First-principles data

PBEsol gives orthorhombic AlMo [Cmmm] a bulk modulus of 188 GPa.
PET-OMAD-S (machine-learned potential) gives orthorhombic TiHfN [Pmn21] a bulk modulus of 178 GPa.
In experiments on TiCaO3 (perovskite, Pnma), the bulk modulus is 177 GPa (adiabatic aggregate value). PBEsol predicts that cubic TiCaO3 has a bulk modulus of 189 GPa.
MACE-MPA-0 (machine-learned potential) gives TaMoIr3Co3 [Pm] a bulk modulus of 285 GPa.
SevenNet-l3i5 (machine-learned potential) gives monoclinic ordered Sn0.375Si0.625 [Pm] a bulk modulus of 55 GPa.
PBEsol gives monoclinic CsH2PO3Te [Cm] a bulk modulus of 19 GPa.
PET-OMAD-S (machine-learned potential) predicts that BaZrS3 [Pnma] (on the lattice of BaZrSe3) has a bulk modulus of 30 GPa.
PBE predicts that BaCa2PAs [P4mm] has a bulk modulus of 28 GPa.